First-principles data

formula; space group; functional; remark; magnetization M [μB/atom]
NbFeAs; F-43m; DFT-PBE; -; 0.0
LaN; Pmmn, orthorhombic; r2SCAN+rVV10; -; 0.0
PrMg5Pt3; Amm2, orthorhombic; DFT-r2SCAN; 4f moments left out; 0.0
CsNiVF6; Imma, orthorhombic; r2SCAN+U; -; 0.0
Tl2MgZrSe4; I-42m; r2SCAN+rVV10; -; 0.0
SrTaO2N; P2_12_12_1, orthorhombic; r2SCANh; -; 0.0
Cs4FeCr3O8; P-4, tetragonal; r2SCAN+U; -; 0.2
La4C3; I-43d; DFT-r2SCAN; -; 0.0